Calculated properties

With r2SCAN+SOC, we obtain for mobile electrons in ordered Ga0.8Al0.2Sb (R3m, rhombohedral) (remark: The undoped crystal's own electrons and holes change the coefficient by 10 μV/K or more up to 10¹⁸ per cm³ at 900 K, and the second set's often at heavier doping and lower temperature too. Those values hang on the gap, and on giving electrons and holes the same relaxation time. r2SCAN usually makes a gap too narrow. HSE06 gives these bands a gap of 0.76 eV) a S (900 K, doping 1e+18 cm⁻³) of -308 μV K⁻¹, a S (900 K, doping 1e+19 cm⁻³) of -329 μV K⁻¹ and a S (900 K, doping 1e+20 cm⁻³) of -191 μV K⁻¹.
With r2SCAN+rVV10, we obtain for Ag2HgGeTe3S (Cm, monoclinic) a calculated minimum direct band gap of 0.35 eV and a calculated fundamental gap including spin–orbit effects of 0.25 eV.
With r2SCAN, we obtain for Ca2NiN2 (I4/mmm, tetragonal) (at 600 K) a lattice contribution to the thermal conductivity parallel to a of 5.8 W/m·K, a κph ∥ b of 5.8 W/m·K and a lattice thermal conductivity along [001] of 8.5 W/m·K.
Calculations on Ba3Zn2As4 (C2/m, monoclinic) with r2SCAN+SOC (remark: The undoped crystal's own electrons and holes change the coefficient by 10 μV/K or more up to 10²⁰ per cm³ at 300 K, up to 10²⁰ at 600 K and up to 10²⁰ at 900 K, and the second set's often at heavier doping and lower temperature too. Those values, of which some even have their sign reversed, hang on the overlap, and on giving electrons and holes the same relaxation time. r2SCAN can close a real gap. HSE06 gives these bands no gap) yield an undoped σ/τ along the least conducting axis at 300 K of 0.66 ×10¹⁸ per Ω m s, an undoped σ/τ along the least conducting axis at 600 K of 0.74 ×10¹⁸ per Ω m s and an undoped σ/τ along the least conducting axis at 900 K of 0.84 ×10¹⁸ per Ω m s.
Calculations on Ba2Cu2HfS5 (C2/m, monoclinic) with r2SCAN+SOC (remark: The undoped crystal's own electrons and holes change the coefficient by 10 μV/K or more up to 10¹⁹ per cm³ at 600 K and up to 10²⁰ at 900 K, and the second set's often at heavier doping and lower temperature too. Those values, of which some even have their sign reversed, hang on the gap, and on giving electrons and holes the same relaxation time. r2SCAN usually makes a gap too narrow. HSE06 gives these bands a gap of 1.07 eV) yield an intrinsic carrier concentration ni at T = 300 K of 6.5e+15 cm⁻³, an intrinsic carrier concentration ni at T = 600 K of 1.2e+18 cm⁻³ and an intrinsic carrier concentration ni at T = 900 K of 1e+19 cm⁻³.
Calculations on monoclinic Lu2O3 (C2/m) (at 600 K) with r2SCAN yield a median phonon MFP for thermal transport of 13 nm, a median speed of heat-carrying phonons of 2.7 km/s and a thermal-conductivity-weighted median phonon lifetime of 4.7 ps.
Calculations on Ta2Te (P4/nmm) with r2SCAN+rVV10 yield a slope of ω(P) for the highest-energy phonon of 1.9 cm-1/GPa, a Grueneisen coefficient of the highest-lying vibrational mode of 0.62, a minimum Grüneisen coefficient of vibrational modes with wavenumbers of at least 50 cm-1 of 0.46 and a K0 of 61 GPa.
Calculations on La6BiO12 (R-3, rhombohedral) with r2SCAN yield a per-axis rms displacement of La atoms from equilibrium at 298 K of 0.077 Å, a per-axis rms displacement of Bi atoms from equilibrium at 298 K of 0.063 Å and a per-axis rms displacement of O atoms from equilibrium at 298 K of 0.094 Å.
With r2SCAN+rVV10, we obtain for ordered Hg0.5Cd0.5Se (P-4m2, tetragonal) an average phonon frequency of 112 cm^-1, a TD derived from the average phonon frequency of 216 K, a maximum phonon gap width Δω_max of 23 cm^-1, a zero-point energy correction of 20.9 meV per atom and a specific heat capacity at constant volume cV (T = 298 K) of 0.205 J g⁻¹ K⁻¹.
Calculations on La6WO12 (R-3, rhombohedral) (at 600 K) with r2SCAN yield a median phonon MFP for thermal transport of 14 nm, a median speed of heat-carrying phonons of 2.6 km/s and a thermal-conductivity-weighted median phonon lifetime of 5.2 ps.
With r2SCAN, we obtain for V3B4 (Immm, orthorhombic) an average linear TEC at T = 100 K of 1.2 ppm/K, an average linear TEC at T = 200 K of 3.7 ppm/K, an average linear TEC at T = 300 K of 5.4 ppm/K, an average linear TEC at T = 400 K of 6.4 ppm/K, an average linear TEC at T = 500 K of 7.0 ppm/K and an average linear TEC at T = 700 K of 7.6 ppm/K.
Calculations on La2Ta2O7F2 (C2/m, monoclinic) (at 300 K) with r2SCAN yield a lattice contribution to the thermal conductivity parallel to a of 4.1 W/m·K, a κph ∥ b of 9.6 W/m·K and a lattice thermal conductivity along [001] of 4.3 W/m·K.